Calculated properties

Task: estimate the r²SCAN result for Cd migration by the interstitial mechanism in Nb2N (P-31m) (remark: not checked against measurements).
Answer: migration barrier (within the (001) plane) 1.62 eV, upper bound on the migration barrier (in all three dimensions) 3.07 eV and solution energy at the highest saddle (against bulk Cd) 8.94 eV

Task: estimate the r²SCAN on r²SCAN+rVV10 geometries result for an N atom (in C12H33N4Zr; bonded to 2 C and Zr, and to Ga of the surface) of reacted Zr(NEtMe)4 (turned into C12H33N4Zr (with H from the slab, on Ga and O)) on amorphous InGaZnO₄ with 6.9 OH groups/nm² (0.43 nm⁻² coverage) (remark: one small patch, and a learned potential made the glass; the surface is metastable, as it has a lower form; other products may be lower).
Answer: Bader charge of N (ground state) -1.26 e, Bader charge of N (with the core hole, counting its charge) -1.19 e and adsorbate's gain of Bader electrons with the core hole (which overstates the charge transfer) 0.26

Task: estimate the rev-vdW-DF2 result for the reaction Ru(tmm)(CO)3* → Ru(tmm)(CO)2* + CO* on Al-terminated RuAl(100) precovered with 6.2 CH3 per nm² (1.61 nm² cell, tmm: trimethylenemethane) (remark: DFT didn't follow the whole path).
Answer: Ru-C distance in the transition state (breaking bond) 3.03 Å, magnitude of the transition state's imaginary frequency (rigid slab) 30 cm-1, net Bader charge on the adsorbate in the transition state -2.64 e and zero-point correction to the forward barrier -0.04 eV

Q: What does HSE06 on r²SCAN geometries give for an O atom (neighbours Ga at 1.88 Å (which has 4 O), In at 2.11 Å (3 O), In at 2.23 Å (6 O), In at 2.47 Å (6 O); 3.99 Å from the defect) at an O vacancy holding one H (charge 0; as H on metal; the missing O was bonded to 2 In and 2 Ga; nearest metals Ga at 1.9 Å, Ga at 2.1 Å, In at 2.2 Å, In at 2.6 Å and Ga at 3.4 Å) in amorphous In-Ga oxide (In:Ga = 2:1) (remark: not checked against measurements; a learned potential made the glass; the structure isn't a minimum in HSE06; it may ionize in a larger cell; this form is never the stable one in HSE06)?
A: The isotropic ¹⁷O hyperfine coupling is -49.3 MHz, the principal ¹⁷O hyperfine value (smallest in size) is -39.9 MHz, the principal ¹⁷O hyperfine value (middle in size) is -40.1 MHz and the principal ¹⁷O hyperfine value (largest in size) is -67.9 MHz.

Q: What does binary-encounter-Bethe (BEB) theory on G0W0 levels//ωB97X-D3(BJ) give for gaseous Ir(Me-amd)(cod) (name: (1,5-cyclooctadiene)(N,N'-dimethylacetamidinato)iridium) (remark: not checked against measurements)?
A: The total electron-impact ionization cross section at 8 eV is 0.583 Å², the total electron-impact ionization cross section at 10 eV is 2.62 Å², the total electron-impact ionization cross section at 12 eV is 5.32 Å², the total electron-impact ionization cross section at 15 eV is 10.8 Å², the total electron-impact ionization cross section at 20 eV is 21.2 Å² and the total electron-impact ionization cross section at 30 eV is 35.4 Å².

Task: estimate the DD-PBE0 on HSE06 geometries result for B on Si's site next to a vacancy of O in HfSiO4 (I41/amd) (charge +2, spin 1/2, about Cs symmetry, nucleus: Hf with 8 O at 2.10 to 2.26 Å, 4.15 Å from the atom with the most spin, mean of 2 alike) (remark: the isotropic part lacks core polarization).
Answer: isotropic ¹⁷⁷Hf hyperfine coupling a -1.70 MHz and axial ¹⁷⁷Hf hyperfine coupling b (A∥ = a + 2b) -0.07 MHz

Q: What does HSE06 give for substitutional silver on the silicon site in 3C-carborundum (F4̄3m) (3C polytype, charge -1, spin 1, about C3v symmetry, nucleus: Si with 4 C at 1.81 to 1.90 Å, 3.8 Å from the atom with the most spin, mean of 3 alike) (remark: the isotropic part lacks core polarization)?
A: The principal ²⁹Si hyperfine value (smallest in size) is -3.42 MHz, the principal ²⁹Si hyperfine value (middle in size) is -3.49 MHz and the principal ²⁹Si hyperfine value (largest in size) is -4.63 MHz.

Task: estimate the HSE06 on r²SCAN geometries result for cubic BN (F-43m) with Si at 6.25% of the N positions and a dopant density of 5.3 × 10²¹ /cm³ (periodic impurity array (q = 0), undoped r2SCAN latt. params., site sym. -43m, w/o SOC) (remark: not checked against measurements; another form is close in energy, and other methods may prefer it; unreliable, as the coarse k-mesh may polarize the carriers falsely; its carriers are neither clearly free nor bound).
Answer: spin splitting of the conduction band edge (minority minus majority) 0.058 eV

Task: estimate the harmonic transition-state theory on r²SCAN+rVV10//rev-vdW-DF2 result for dissociation of adsorbed Ru(acac)2(CO)₂ into Ru(CH₃C(O)CHC(CH₂)O)(acac)(CO)₂* and H* over Ru(0001) at a precoverage of 5.0 CH₃ per nm² (1.59 nm² cell, acac: acetylacetonate) (remark: the same calculation in rev-vdW-DF2 missed its lab check on clean surfaces' barriers; any barrier to entering the layer is left out; may be too fast, as any rise to the separated fragments isn't counted).
Answer: log10 of the reaction probability per collision from the gas (300 °C, if the layer doesn't block it) 0.0

Q: What does ωB97X-D3(BJ) give for gaseous NbF4(NHtBu)⁻ (doublet, anion of: (tert-butylamido)tetrafluoroniobium)?
A: The Hirshfeld charge on the Nb atom is 0.76 e, the least positive Hirshfeld charge on one F atom is -0.40 e, the most positive Hirshfeld charge on one F atom is -0.34 e, the Hirshfeld charge on the tert-butylamido ligand is -0.32 e, the Hirshfeld spin population on the Nb atom is 0.82 and the lowest Hirshfeld spin population on one F atom is 0.01.

Task: estimate the DD-PBE0 on HSE06 geometries result for a pair made of substitutional silicon on the gallium site and substitutional oxygen on the phosphorus site in gallium monophosphide (charge -1, spin 1/2, about C1 symmetry, nucleus: Ga with 4 P at 2.37 to 2.39 Å, 7.09 Å from the atom with the most spin) (remark: this charge is never the stable one; the isotropic part lacks core polarization).
Answer: isotropic ⁶⁹Ga hyperfine coupling a 212 MHz and axial ⁶⁹Ga hyperfine coupling b (A∥ = a + 2b) 6.34 MHz

Q: What does LC-ωPBE-D3(BJ)/SMD//B3LYP-D4 give for the aqueous cleavage of the Ge-Ge bond of Ge(OGeH3)3-GeH3 (a cluster model of germanium under its native oxide) by HF (associative pathway, 3 additional explicit waters, etchant concentration 1 mol/L) (remark: this method missed its lab check; the change with temperature is unreliable; ωB97M-V's barriers for Ge and SiGe are far above those from measured etch rates)?
A: The log10 of the Eyring rate per bond in s⁻¹ (80 °C, 1 mol/L of etchant) is -14.0.